1. Y$_2$Se$_3$, atomically thin sheet, using the Bi$_2$Se$_3$ cell parameters: GGA-PBEsol electron affinity (EA) 4.69 eV
2. Bi$_2$InSbSe$_6$, atomically thin sheet: GGA-PBEsol (remark: doubtful) electron affinity (EA) 4.77 eV
3. HfSnS$_2$Se$_2$, atomically thin sheet, strained +1.5% along both in-plane axes: HSE electron affinity (EA) 6.26 eV
4. W$_2$MoS$_4$Se$_2$, atomically thin sheet, strained +4% along both in-plane axes: GGA-PBEsol (remark: doubtful) electron affinity (EA) 4.67 eV
5. InTe, atomically thin sheet, strained -2% along both in-plane axes: DFT-LDA electron affinity (EA) 3.90 eV
6. W$_2$MoS$_3$Se$_3$, atomically thin sheet, uniaxial strain ε$_{yy}$ = +3.6%, y in-plane and ⊥ shortest lattice vector: HSE06@PBE (remark: doubtful) electron affinity (EA) 3.60 eV
7. Sb$_3$BiSe$_2$Te$_4$, atomically thin sheet: GGA-PBEsol electron affinity (EA) 4.56 eV
8. CdSe, sheet: rev-vdW-DF2 electron affinity (EA) 4.84 eV
9. ZrSnS$_2$Se$_2$, atomically thin sheet: r²SCAN electron affinity (EA) 6.20 eV
10. ordered Cd$_{0.75}$Zn$_{0.25}$Cl$_2$, atomically thin sheet: AM05 electron affinity (EA) 3.38 eV
11. SnS, atomically thin sheet, strained +0.75% along both in-plane axes: GGA-PBEsol electron affinity (EA) 3.24 eV
12. ordered GeS$_{1.5}$Se$_{0.5}$, atomically thin sheet, using the Sn$_2$S$_3$Se cell parameters: HSE (remark: doubtful) electron affinity (EA) 5.68 eV
13. BiInSTe$_2$, atomically thin sheet: PW91 (remark: doubtful) electron affinity (EA) 4.52 eV
14. WSSe, sheet, +2.4% biaxial strain in its plane: GGA-PBE (remark: doubtful) electron affinity (EA) 4.35 eV
15. BiSb$_3$Te$_6$, atomically thin sheet, strained +3% along both in-plane axes: HSEsol electron affinity (EA) 4.92 eV
16. ZrSn3S8, sheet: rSCAN electron affinity (EA) 5.92 eV
17. PbSnS$_2$, atomically thin sheet: RPBE (remark: doubtful) electron affinity (EA) 3.31 eV
18. Sn$_3$CdO$_4$, atomically thin sheet, using the Sn$_3$ZnO$_4$ cell parameters: GGA-PBE (remark: doubtful) electron affinity (EA) 3.83 eV
19. ordered In$_{0.5}$Ga$_{0.5}$S, atomically thin sheet: PBE+D3(BJ) (remark: doubtful) electron affinity (EA) 4.25 eV
20. GeSb2Te4, sheet: DFT-LDA electron affinity (EA) 4.34 eV
21. SnPt$_3$Se$_8$, atomically thin sheet: DFT-LDA electron affinity (EA) 4.85 eV
22. CuSbBr4, sheet: HSE electron affinity (EA) 4.03 eV
23. BiSbSeTe$_2$, atomically thin sheet: HSEsol (remark: doubtful) electron affinity (EA) 4.63 eV
24. SnCdSe$_2$, atomically thin sheet: HSE (remark: doubtful) electron affinity (EA) 3.60 eV
25. WS$_2$, atomically thin sheet, uniaxial Δa/a$_0$ = +1%, with a the shortest lattice vector: rSCAN electron affinity (EA) 4.11 eV
26. WRe$_2$S$_3$Se$_3$, atomically thin sheet: GGA-PBEsol (remark: doubtful) electron affinity (EA) 4.25 eV
27. MoSeTe, sheet, +2.4% biaxial strain in its plane: GGA-PBE (remark: doubtful) electron affinity (EA) 4.52 eV
28. MgI$_2$, atomically thin sheet: vdW-DF-C09 electron affinity (EA) 2.24 eV
29. Hf2Ti2S4TeSe3, sheet, +1.5% uniaxial strain along a shortest lattice vector: HSE (remark: doubtful) electron affinity (EA) 5.11 eV
30. SnSSe, atomically thin sheet, strained +1% along both in-plane axes: GGA-PBEsol (remark: doubtful) electron affinity (EA) 5.44 eV
31. PtAsF, atomically thin sheet, uniaxial strain ε$_{yy}$ = +0.75%, y in-plane and ⊥ shortest lattice vector: DFT-LDA (remark: doubtful) electron affinity (EA) 4.49 eV
32. InS, atomically thin sheet, strained -0.5% along both in-plane axes: r²SCAN electron affinity (EA) 3.60 eV